Formula; Case; Method; Remark; Result
an intermediate of the gas-phase ligand exchange HfF4 + Al(CH3)3 → Hf(CH3)F3 + Al(CH3)2F; singlet, with both the old and the new bonds; PBE0-D3(BJ)//ωB97X-D3(BJ); not checked against measurements; relative enthalpy ΔH at 298 K (isolated reactants taken as zero) -90.3 kJ/mol
W(110) with 3.5 Br per nm² on its terrace; etch step *WBr + *Br → WBr2(g) (the W is an adatom, and takes Br from the terrace), 1.13 nm² cell; rev-vdW-DF2//r²SCAN+rVV10; "not checked against measurements; a higher saddle may lie on the way"; reverse activation barrier relative to the adsorbed products 0.52 eV